[r2SCAN+rVV10] amorphous Al2O3, over 5 cells of 110 atoms (remark: a learned potential made the glass): computed median gap at Γ with tail states = 4.31 eV
[PBE0-D3(BJ) on r2SCAN+rVV10 geometries] Ta2O5 in the amorphous state, over an ensemble of 5 cells of 105 atoms (remark: a learned potential made the glass): computed median gap at Γ with tail states = 5.52 eV
[r2SCAN on r2SCAN+rVV10 geometries] ZrSiO4 in the amorphous state, over an ensemble of 5 cells of 108 atoms (remark: a learned potential made the glass): computed median gap at Γ with tail states = 4.35 eV
[PBE0-D3(BJ) on r2SCAN+rVV10 geometries] amorphous Si3N4, over 5 cells of 112 atoms (remark: a learned potential made the glass): computed median gap at Γ with tail states = 4.89 eV